Computed values

## Al₃La₃RhSn₂ [P-62m, hexagonal], (10-10) surface, 12.9 Å thin film
r²SCAN+SOC results
remark: doubtful: it includes the strain energy of another functional's geometry
γ_surf: 0.86 J/m²